With DFT-HSE06, we obtain for monoclinic CsHSe₃ [P2₁] a bulk modulus B0 of 6 GPa.

Calculations on tetragonal HfNb₂VC₄ [P4/mmm] with PET-MAD-S 1.6 (machine-learned potential) yield a bulk modulus B0 of 261 GPa.